DFT results

1. gas-phase reaction Sc(MeCp)3 → Sc(cyclo[C(CH2)CHCHCHCH])(MeCp) + cyclo[C(CH3)CHCH2CHCH]: r2SCAN-D4//PBE0-D3(BJ) (remark: not checked against measurements) enthalpy of reaction at 298 K 192.6 kJ/mol
2. gaseous WCl5(SMe2)⁻, triplet, anion of: pentachloro(dimethyl sulfide)tungsten: ωB97X-D3(BJ) Hirshfeld atomic charge of W 0.30 e, minimum Hirshfeld charge on a single Cl atom -0.32 e, most positive stockholder (Hirshfeld) charge of any Cl atom -0.27 e, Hirshfeld charge on the dimethyl sulfide ligand 0.12 e, Hirshfeld atomic spin population of tungsten 1.53, lowest integrated spin density on a single Cl atom (Hirshfeld partitioning) 0.06
3. breakdown of CCHCHCCCO already adsorbed on rhodium (211) into CCHCHCC* and CO*: harmonic transition-state theory on r2SCAN+rVV10//rev-vdW-DF2 (remark: the same calculation in rev-vdW-DF2 missed its lab check on barriers; the slab's lower magnetic state isn't used) log10 of the forward rate constant in s⁻¹ at 200 °C 10.5, log10 of the forward rate constant in s⁻¹ at 300 °C 11.1, log10 of the forward rate constant in s⁻¹ at 400 °C 11.6, log10 of the backward rate constant in site⁻¹ s⁻¹ at 300 °C and unit coverages -0.6
4. polar orthorhombic (Pca21) HfO2 with Mn on 6.25% of the cation sites and compensating vacancies on 3.12% of the O sites, stress-free, one quasi-random Hf30Mn2O62 cell: DFT (LDA) (remark: not checked against measurements) calculated E_gap (counting any defect levels) 1.05 eV